hexagonal TaRh₂ (P6₃/mmc, hexagonal), neutral Va_Ta, 36-atom simulation cell, Rh-rich chemical potentials / r²SCAN+SOC (remark: doubtful: it includes the strain energy of another functional's geometry) / energy of formation -1.1 eV
trigonal In₅Ga₃TeSe₇ (P3m1, trigonal), neutral Te_Ga (site 2 of 3), vs. pure elements, 48 atoms/cell / r²SCAN+D4 (remark: doubtful: it includes the strain energy of another functional's geometry) / energy of formation 2.5 eV
trigonal ordered ZnSe₀.₁₂₅Te₀.₈₇₅ (P3m1, trigonal), neutral Va_Te (site 4 of 7), vs. pure elements, 48 atoms/cell / PBEsol / energy of formation 3.1 eV
cubic HfFe₅ (F-43m, cubic), neutral Cᵢ, 24-atom simulation cell, Fe-rich chemical potentials / PBEsol / energy of formation 0.7 eV
tetragonal Sc₃Ir₂Sn (P4/mmm, tetragonal), neutral Sn_Ir, vs. pure elements, 24 atoms/cell / PBEsol (remark: doubtful) / energy of formation 1.3 eV
LaH₂Cl, neutral Va_La in a sheet, vs. pure elements, 72 atoms/cell / PBEsol (remark: doubtful: the cell's symmetry or starting geometry may have kept it from a lower structure) / energy of formation 8.5 eV
monoclinic SrPbCdO₂Cl₂ (Cm, monoclinic), neutral Pb_Cd, vs. pure elements, 28 atoms/cell / r2SCAN / energy of formation 0.9 eV
orthorhombic Sc₄SbTe₃ (Cmmm, orthorhombic), neutral Scᵢ, vs. pure elements, 32 atoms/cell / r²SCAN+SOC (remark: doubtful: it includes the strain energy of another functional's geometry) / energy of formation 3.1 eV
orthorhombic HfMoSi (Pnma, orthorhombic), neutral Va_Mo, vs. pure elements, 24 atoms/cell / PET-OMat-S (machine-learned potential) / energy of formation 2.6 eV
hexagonal W₃MoSe₂Te₆ (P-6m2, hexagonal), neutral Te_Se, vs. pure elements, 36 atoms/cell / r2SCAN (remark: doubtful: it includes the strain energy of another functional's geometry) / energy of formation 0.7 eV
trigonal Cd₂HgS₃ (P3m1, trigonal), neutral Hg_Cd (site 2 of 2), vs. pure elements, 24 atoms/cell / PET-OMat-S (machine-learned potential) / energy of formation 1.1 eV
ScZnGa5 (P4/mmm), neutral Ga interstitial, 28-atom cell, from the pure elements / HSE06 (remark: doubtful: it includes the strain energy of another functional's geometry) / energy of formation 0.9 eV